Q: What does ωB97M-V/SMD//B3LYP-D4 with 12 explicit outer waters give for [Ir(CH₃N₅)(OH)(H₂O)₄]²⁺ in aqueous solution (octahedral, singlet, ligand bound by 1 ring N, protonated at ring N; ligand, in any protonation state: 5-aminotetrazolate) (remark: a structure keeps a stray imaginary mode)?
A: The net IAO charge on the outer-sphere waters is 0.60 e.

Task: estimate the ωB97M-V/SMD//B3LYP-D4 with 12 explicit outer waters result for [FeI₂(H₂O)₄]+ in aqueous media (octahedral, spin multiplicity 6).
Answer: net IAO charge on the outer-sphere waters 0.49 e

Task: estimate the ωB97M-V/SMD//B3LYP-D4 with 12 explicit outer waters result for [Cu(C₇H₆N₂)(H₂O)₅]²⁺ in aqueous solution (octahedral, doublet, ligand bound by 1 ring N, protonated at ring N; ligand, in any protonation state: benzimidazole).
Answer: net IAO charge on the outer-sphere waters 0.48 e

Q: What does ωB97M-V/SMD//B3LYP-D4 with 12 explicit outer waters give for aqueous-phase [Au(CH₂N₅)₂]− (linear, singlet, ligand bound by 2 ring N; ligand, in any protonation state: 5-aminotetrazolate)?
A: The net IAO charge on the outer-sphere waters is -0.49 e.

Q: What does ωB97M-V/SMD//B3LYP-D4 with 12 explicit outer waters give for [Sn(NH₂OH)(OH)(H₂O)₂]+ in aqueous media (seesaw, singlet, ligand bound by 1 O on N, protonated at amine N; ligand, in any protonation state: hydroxylamine)?
A: The net IAO charge on the outer-sphere waters is 0.14 e.

Q: What does ωB97M-V/SMD//B3LYP-D4 with 12 explicit outer waters give for [Te(H₃SiO₄)(OH)₃(H₂O)] dissolved in water (square pyramidal, singlet, ligand bound by 1 O, protonated at O ×3; ligand, in any protonation state: silicate)?
A: The net IAO charge on the outer-sphere waters is 0.14 e.

Q: What does ωB97M-V/SMD//B3LYP-D4 with 12 explicit outer waters give for [Ru(C₂H₄NO₂)(OH)₃(H₂O)] dissolved in water (octahedral, triplet, ligand bound by 1 amine N and 1 carboxyl O; ligand, in any protonation state: glycinate)?
A: The net IAO charge on the outer-sphere waters is -0.01 e.

Q: What does ωB97M-V/SMD//B3LYP-D4 with 12 explicit outer waters give for [TiF(OH)₂(H₂O)₃] dissolved in water (octahedral, one unpaired electron)?
A: The net IAO charge on the outer-sphere waters is 0.01 e.